Compound, Space group, Method, Formation energy [eV per atom]
K2CeUN4, P2/m, DFT-r2SCAN, -1.18